Computed values

crystal & space group & system & functional & remark & energy change ΔE on forming the pair from isolated defects [eV] \\
\hline
Cd5InHg2Zn4S12 & Cm & close pair & r2SCAN+D3(BJ) & doubtful: it includes the strain energy of another functional's geometry & 0.172 \\
Hg3Zn5FeSe9 & Cm & close pair & PET-OMat-S (machine-learned potential) & - & 0.101 \\
Hg₂Sb₁₂Se₇Te₁₄ & P1 & near pair & SevenNet-0+D3(BJ) (machine-learned potential) & - & 0.036 \\
Sc3Ru3ZnGa8 & R3m & middle pair & r2SCAN+SOC & doubtful: it includes the strain energy of another functional's geometry & 0.249 \\
La₆Cu₃Zn₁₀In₂Ga₉ & P2 & far configuration & LDA & doubtful: it includes the strain energy of another functional's geometry & 0.222 \\
Ga₁₄Se₇Bi₂Te₁₂ & P1 & pair in the middle configuration & r²SCAN & - & -0.020 \\
Sc6Te5BrS6 & P-1 & far pair & LDA & doubtful: it includes the strain energy of another functional's geometry & 0.131 \\
NaZn7O8 & P-4m2 & far pair & SCAN+rVV10 & doubtful: it includes the strain energy of another functional's geometry & 0.230 \\